lone Ru adatom on a double pseudomorphic Pt layer supported on Ru(0001) | transition-state theory on PBEsol with r²SCAN+rVV10's prefactor (remark: not checked against measurements; the adatom is metastable, as it's lower once it enters or rearranges the surface; the added element's arrangement is assumed) | adatom hop rate per path along the easy diffusion direction at 25 °C 1.8e+09 s⁻¹ | adatom hop rate per path along the easy diffusion direction at 100 °C 7.6e+09 s⁻¹ | adatom hop rate per path along the easy diffusion direction at 250 °C 4e+10 s⁻¹ | adatom hop rate per path along the easy diffusion direction at 400 °C 9.9e+10 s⁻¹
Ir self-adatom on Ir(111) with 25 at.% Ga in the outermost layer | transition-state theory on r²SCAN+rVV10 (remark: not checked against measurements; the added element's arrangement is assumed) | adatom hop rate per path along the easy diffusion direction at 25 °C 1.7e+06 s⁻¹ | adatom hop rate per path along the easy diffusion direction at 100 °C 3e+07 s⁻¹ | adatom hop rate per path along the easy diffusion direction at 250 °C 8.2e+08 s⁻¹ | adatom hop rate per path along the easy diffusion direction at 400 °C 5.1e+09 s⁻¹
Cu monomer on Ta(110) with a quarter of the first-layer atoms replaced by Ga | transition-state theory on PBEsol with r²SCAN+rVV10's prefactor (remark: not checked against measurements; the added element's arrangement is assumed) | adatom hop rate per path along the easy diffusion direction at 25 °C 6400 s⁻¹ | adatom hop rate per path along the easy diffusion direction at 100 °C 360000 s⁻¹ | adatom hop rate per path along the easy diffusion direction at 250 °C 3.6e+07 s⁻¹ | adatom hop rate per path along the easy diffusion direction at 400 °C 4.7e+08 s⁻¹
single P atom adsorbed on Mo(110) | transition-state theory on r²SCAN+rVV10 (remark: this method missed its lab check on barriers) | adatom hop rate per path along the easy diffusion direction at 25 °C 0.0094 s⁻¹ | adatom hop rate per path along the easy diffusion direction at 100 °C 8.2 s⁻¹ | adatom hop rate per path along the easy diffusion direction at 250 °C 18000 s⁻¹ | adatom hop rate per path along the easy diffusion direction at 400 °C 1.3e+06 s⁻¹
single Ru adatom on 3% biaxially tensile-strained Co(0001) | transition-state theory on r²SCAN+rVV10 with RPBE's prefactor (remark: not checked against measurements; only a scale, as the barrier is under 3 kT) | adatom hop rate per path along the easy diffusion direction at 25 °C 1.1e+11 s⁻¹ | adatom hop rate per path along the easy diffusion direction at 100 °C 2e+11 s⁻¹ | adatom hop rate per path along the easy diffusion direction at 250 °C 3.9e+11 s⁻¹ | adatom hop rate per path along the easy diffusion direction at 400 °C 5.7e+11 s⁻¹
isolated Ru adatom on strained Ti(0001) (in-plane εxx = εyy = −3%) | transition-state theory on r²SCAN+rVV10 with PBEsol's prefactor (remark: not checked against measurements; probably depends on the cell's size; the clean slab's structure differs between functionals) | adatom hop rate per path along the easy diffusion direction at 25 °C 1.9e+08 s⁻¹ | adatom hop rate per path along the easy diffusion direction at 100 °C 1.3e+09 s⁻¹ | adatom hop rate per path along the easy diffusion direction at 250 °C 1.1e+10 s⁻¹ | adatom hop rate per path along the easy diffusion direction at 400 °C 3.6e+10 s⁻¹
single W adatom on diamond(111), with one H on each top C atom | transition-state theory on HSE06//r²SCAN+rVV10 (remark: the same calculation in r2SCAN+rVV10 missed its lab check on barriers; a lower site between the capping atoms may have been missed; the prefactor is assumed, and may be tenfold off; only a scale, as the barrier is under 3 kT) | adatom hop rate per path along the easy diffusion direction at 25 °C 5.7e+12 s⁻¹ | adatom hop rate per path along the easy diffusion direction at 100 °C 7.3e+12 s⁻¹ | adatom hop rate per path along the easy diffusion direction at 250 °C 1e+13 s⁻¹ | adatom hop rate per path along the easy diffusion direction at 400 °C 1.4e+13 s⁻¹
one Co atom adsorbed on the Ta-terminated side of a clean θ-TaN(0001) slab | transition-state theory on r²SCAN+rVV10 with rev-vdW-DF2's prefactor (remark: this method missed its lab check on barriers; the program warned about an electronic state; functionals disagree on its spin; the slab's magnetism may be an artefact) | adatom hop rate per path along the easy diffusion direction at 25 °C 1.8e+09 s⁻¹ | adatom hop rate per path along the easy diffusion direction at 100 °C 8.5e+09 s⁻¹ | adatom hop rate per path along the easy diffusion direction at 250 °C 4.9e+10 s⁻¹ | adatom hop rate per path along the easy diffusion direction at 400 °C 1.3e+11 s⁻¹
single P atom adsorbed on Cu(100) | transition-state theory on r²SCAN+rVV10 (remark: this method missed its lab check on barriers) | adatom hop rate per path along the easy diffusion direction at 25 °C 1.3e-07 s⁻¹ | adatom hop rate per path along the easy diffusion direction at 100 °C 0.0012 s⁻¹ | adatom hop rate per path along the easy diffusion direction at 250 °C 38 s⁻¹ | adatom hop rate per path along the easy diffusion direction at 400 °C 12000 s⁻¹
single Mo atom adsorbed on Rh(110) | transition-state theory on PBEsol (remark: the same calculation in r2SCAN+rVV10 missed its lab check on barriers; the adatom is metastable, as it's lower once it enters or rearranges the surface) | adatom hop rate per path along the easy diffusion direction at 25 °C 310000 s⁻¹ | adatom hop rate per path along the easy diffusion direction at 100 °C 7.2e+06 s⁻¹ | adatom hop rate per path along the easy diffusion direction at 250 °C 2.6e+08 s⁻¹ | adatom hop rate per path along the easy diffusion direction at 400 °C 1.9e+09 s⁻¹
single Ru atom adsorbed on W(211) | transition-state theory on RPBE with PBEsol's prefactor (remark: the same calculation in r2SCAN+rVV10 missed its lab check on barriers) | adatom hop rate per path along the easy diffusion direction at 25 °C 15 s⁻¹ | adatom hop rate per path along the easy diffusion direction at 100 °C 2700 s⁻¹ | adatom hop rate per path along the easy diffusion direction at 250 °C 1e+06 s⁻¹ | adatom hop rate per path along the easy diffusion direction at 400 °C 2.8e+07 s⁻¹
single Ru atom adsorbed on Pt(111) | transition-state theory on r²SCAN+rVV10 (remark: this method missed its lab check on barriers) | adatom hop rate per path along the easy diffusion direction at 25 °C 1.6e+08 s⁻¹ | adatom hop rate per path along the easy diffusion direction at 100 °C 1.2e+09 s⁻¹ | adatom hop rate per path along the easy diffusion direction at 250 °C 1.1e+10 s⁻¹ | adatom hop rate per path along the easy diffusion direction at 400 °C 3.8e+10 s⁻¹
Al_1 on clean NiAl(110) | transition-state theory on r²SCAN+rVV10 (remark: this method missed its lab check on barriers; the prefactor is assumed, and may be tenfold off) | adatom hop rate per path along the easy diffusion direction at 25 °C 1.3e+06 s⁻¹ | adatom hop rate per path along the easy diffusion direction at 100 °C 2.6e+07 s⁻¹ | adatom hop rate per path along the easy diffusion direction at 250 °C 8e+08 s⁻¹ | adatom hop rate per path along the easy diffusion direction at 400 °C 5.3e+09 s⁻¹
single H atom adsorbed on Al(111) | transition-state theory on PBEsol with r²SCAN+rVV10's prefactor (remark: the same calculation in r2SCAN+rVV10 missed its lab check on barriers) | adatom hop rate per path along the easy diffusion direction at 25 °C 3e+10 s⁻¹ | adatom hop rate per path along the easy diffusion direction at 100 °C 1.1e+11 s⁻¹ | adatom hop rate per path along the easy diffusion direction at 250 °C 5.3e+11 s⁻¹
single Al atom adsorbed on Au(111) | transition-state theory on PBEsol with r²SCAN+rVV10's prefactor (remark: the same calculation in r2SCAN+rVV10 missed its lab check on barriers; only a scale, as the barrier is under 3 kT) | adatom hop rate per path along the easy diffusion direction at 100 °C 2.2e+11 s⁻¹ | adatom hop rate per path along the easy diffusion direction at 250 °C 4.9e+11 s⁻¹ | adatom hop rate per path along the easy diffusion direction at 400 °C 7.8e+11 s⁻¹
single Ta atom adsorbed on Ni(111) | transition-state theory on RPBE (remark: the same calculation in r2SCAN+rVV10 missed its lab check on barriers) | adatom hop rate per path along the easy diffusion direction at 25 °C 4e+10 s⁻¹ | adatom hop rate per path along the easy diffusion direction at 100 °C 9e+10 s⁻¹
single Mo atom adsorbed on Nb(110) | transition-state theory on PBEsol with r²SCAN+rVV10's prefactor (remark: the same calculation in r2SCAN+rVV10 missed its lab check on barriers) | adatom hop rate per path along the easy diffusion direction at 25 °C 65000 s⁻¹ | adatom hop rate per path along the easy diffusion direction at 100 °C 2e+06 s⁻¹ | adatom hop rate per path along the easy diffusion direction at 250 °C 1e+08 s⁻¹ | adatom hop rate per path along the easy diffusion direction at 400 °C 9.2e+08 s⁻¹
a single H adatom on bare β-Mo2N(001) | transition-state theory on r²SCAN+rVV10 with rev-vdW-DF2's prefactor (remark: this method missed its lab check on barriers; the slab's magnetism may be an artefact) | adatom hop rate per path along the easy diffusion direction at 25 °C 3.6e+08 s⁻¹ | adatom hop rate per path along the easy diffusion direction at 100 °C 3.2e+09 s⁻¹ | adatom hop rate per path along the easy diffusion direction at 250 °C 3.9e+10 s⁻¹ | adatom hop rate per path along the easy diffusion direction at 400 °C 1.6e+11 s⁻¹
single Au atom adsorbed on Ag(111) | transition-state theory on RPBE with r²SCAN+rVV10's prefactor (remark: the same calculation in r2SCAN+rVV10 missed its lab check on barriers) | adatom hop rate per path along the easy diffusion direction at 25 °C 5.7e+10 s⁻¹